Computed values

Q: What does HISS give for a Pd-for-Cu substitution in Cu₃AsS₄ (space group P-43m) (8.33% Pd)?
A: The density of states within about 0.4 eV of the Fermi level is 0.091 states/eV per atom.